Calculated properties

Within vdW-DF-C09, ordered K0.5Li1.5S in #166 is found to have a bulk elastic modulus of 34 GPa.
Within vdW-DF, In2Ti2O7 in #12 is found to have a bulk elastic modulus of 117 GPa.
Within SevenNet-l3i5 (machine-learned potential), SmOBr in #166 is found to have a bulk elastic modulus of 22 GPa.
Within EAM (force field), W2FePt9 in P4/mmm is found to have a bulk elastic modulus of 232 GPa.